Crystal, Space group, Case, Functional, Remark, Result
In4GaTe5, R-3m, "substitutional Br on the Te site (Br_Te) (site 2 of 3), 6.67% Br", GGA-PBE, -, density of electronic states g(E) within roughly 0.4 eV on either side of the Fermi level 0.458 states/eV per atom
Zr8N5, P-4m2, "substitutional Sn on the Zr site (Sn_Zr) (site 1 of 4), 12.5% Sn", r²SCAN+rVV10, -, density of electronic states g(E) within roughly 0.4 eV on either side of the Fermi level 0.416 states/eV per atom
LuScAs2, P4/mmm, -, GGA-PBE, -, density of electronic states g(E) within roughly 0.4 eV on either side of the Fermi level 0.138 states/eV per atom
Ti2SiGe, Pmmm, -, GGA-PBEsol, -, density of electronic states g(E) within roughly 0.4 eV on either side of the Fermi level 0.637 states/eV per atom
NaSn2, C2/m, "substitutional Ge on the Sn site (Ge_Sn) (site 2 of 5), 1 in 16", r²SCAN, -, density of electronic states g(E) within roughly 0.4 eV on either side of the Fermi level 0.129 states/eV per atom
VSSe, P6_3mc, "substitutional Cl on the S site (Cl_S), 1 in 8", PBE+D3(BJ), -, density of electronic states g(E) within roughly 0.4 eV on either side of the Fermi level 0.611 states/eV per atom; spin polarisation near the Fermi level -7.78 %; highest spin moment of any atom 0.680 μ_B
rock-salt InN, Fm-3m, "substitutional O on the N site (O_N), 25% O", GGA-PBE, -, density of electronic states g(E) within roughly 0.4 eV on either side of the Fermi level 0.152 states/eV per atom
Al3S4, Fd-3m, -, r²SCAN, doubtful, density of electronic states g(E) within roughly 0.4 eV on either side of the Fermi level 0.215 states/eV per atom
TaMoN2, P3, -, GGA-PBEsol, -, density of electronic states g(E) within roughly 0.4 eV on either side of the Fermi level 0.496 states/eV per atom
Zr3CN2, P-3m1, "neutral Zr vacancy (V_Zr) (next to 6 N), 24-atom cell", GGA-PBEsol, -, density of electronic states g(E) within roughly 0.4 eV on either side of the Fermi level 0.189 states/eV per atom
CdSn3O4, -, "Al substituting for Sn (site 1 of 2) in a sheet, 16.7% Al", r²SCAN, "doubtful: the average over energy may be far from the value at the Fermi level itself, and can even change the other way", density of electronic states g(E) within roughly 0.4 eV on either side of the Fermi level 0.175 states/eV per atom
In2GaAs2Sb, P3m1, -, revPBE, -, density of electronic states g(E) within roughly 0.4 eV on either side of the Fermi level 0.068 states/eV per atom